AlPt2SiZn4 in P-6m2, (11-20) surface, d_slab = 6.3 Å by EV93 => work function 4.20 eV
CrIr3 in Pm-3m by PBEsol+DMFT => largest lasting moment of a d shell in the paramagnet 1.100 μB, largest instantaneous moment of a d shell 2.311 μB, mass enhancement of the quasiparticles 1.784
Al5MoTi2 in P4/mmm by DFT-LDA => density of states within about 0.4 eV of the Fermi level 0.749 states/eV per atom
L12 FePd3 in Pm-3m, Y substitutional on Pd (Y_Pd), 1/24 substitution by DFT (PBEsol) (remark: doubtful) => net spin moment of the cell 31.76 μB
Rh2O3(II)-type Fe2O3 in Pbcn, (100) surface, 6.9 Å film by MACE-MPA-0 (machine-learned potential) => surface energy 0.79 J/m2 [lab value: Fe2O3 (R-3c): mean surface energy 1.35 J/m² (300 K)]
SrRu2O6 in P-31m, Y substituting for Ru, 16.7% Y by DFT (PBEsol) (remark: doubtful: the moment doesn't fit the electron count, so bands are partly filled on this k-mesh) => net spin moment of the cell 1.301 μB, largest spin moment on one atom 0.746 μB
AuCl3K4 in Pm-3m, Se substitutional on Cl (Se_Cl), 1/12 substitution by DFT-LDA => net spin moment of the cell 1 μB, largest spin moment on one atom 0.765 μB
Mo5NbTa2 in I4/mmm, (100) surface, d_slab = 4.5 Å by SevenNet-l3i5 (machine-learned potential) => surface energy 2.20 J/m2
MgPt5Ag2 in C2/m, neutral B interstitial, 32-atom cell by r2SCAN meta-GGA => density of states within about 0.4 eV of the Fermi level 0.582 states/eV per atom
ordered In0.6Ga0.4P0.2Sb0.8 in Imm2 by r2SCAN meta-GGA => formation energy -0.22 eV/atom
MgRuGa2 in P21/c, (010) surface, 3.7 Å film by DFT (PBEsol) => surface energy 1.46 J/m2
SrIn2Bi, (100) film, about 10 Å thick (on the ordered crystal's own axes), with Ga for the outermost In by HISS+SOC => density of states within about 0.2 eV of the Fermi level 0.304 states/eV per atom
Br3I3Mg2Mn in P1 by evGW0@r2SCAN => computed band gap 5.24 eV
Ba2O8Zr3 in C2/m by DFT (PBEsol) => computed widest gap near the Fermi level 3.825 eV, computed gap between filled and empty levels 3.825 eV
ordered YSc2.5In0.5N4 in C2/m, Hf substitutional on Y (Hf_Y), 1/6 substitution by r2SCAN meta-GGA => lattice constant a 10.80 Å, lattice constant b 3.266 Å, lattice constant c 11.27 Å, mean distance from the doped site to its 6 nearest neighbours 2.246 Å, change in volume per atom -1.173 %
CoPd in P-3m1, (10-10) surface, d_slab = 4.6 Å by WC => magnetic moment 1.05 μB/atom
ordered Zr0.5Ti0.5Si2 in Pmma, (100) surface, d_slab = 10.8 Å by r2SCAN meta-GGA => density of states within about 0.2 eV of the Fermi level 0.323 states/eV per atom
Al4Au3PdY2 in P-4m2, Fe substitutional on Pd (Fe_Pd), 1/4 substitution by SOGGA11 => density of states within about 0.4 eV of the Fermi level 0.506 states/eV per atom, spin polarisation near the Fermi level -5.59 %, net spin moment of the cell 2.066 μB, largest spin moment on one atom 2.011 μB
ZrTiSe4 in P2/m, Ru substituting for Ti, 1 in 4 by r2SCAN+rVV10 => lattice constant a 6.134 Å, lattice constant b 3.653 Å, lattice constant c 6.254 Å, mean distance from the doped site to its 6 nearest neighbours 2.571 Å, change in volume per atom -2.011 %
AlCuTe2 in I-42d, Ge substitutional on Cu (Ge_Cu), 1/8 substitution by r2SCAN meta-GGA => substitution energy 2.90 eV
AgPS4Zn in I-4 by DFT (PBEsol) => lowest optical phonon at the zone centre (negative if imaginary) 54.30 cm⁻¹, mean electronic relative permittivity 6.208, long-wavelength refractive index (mean over directions) 2.491, birefringence (extraordinary less ordinary index) 0.036
AlCo2Fe in Fm-3m, Sn substitutional on Al (Sn_Al), 1/8 substitution by r2SCAN meta-GGA => lattice constant a 5.698 Å, mean distance from the doped site to its 8 nearest neighbours 2.525 Å, change in volume per atom 2.111 %
AgCuHf in P4/mmm by optPBE-vdW => density of states within about 0.4 eV of the Fermi level 0.512 states/eV per atom
CNbV in Pnma, (100) surface, d_slab = 15.7 Å by vdW-DF3-opt2 => work function 3.77 eV